First-principles data

Within DFT-PBEsol, Hf3ZrO8 (P1) is found to have a mixing energy relative to HfO2 and ZrO2 in the P21/c structure of 0.672 meV per atom.